First-principles data

compound	symmetry	functional	DOS within ~0.4 eV of EF [states/eV per atom]
Rh2ZnAuBi8	I4/mmm	r2SCAN	0.336